formula, symmetry, theory, magnetic moment [μB/atom]
C12H17ClN3O6, Fdd2, r2SCAN+rVV10, 0.00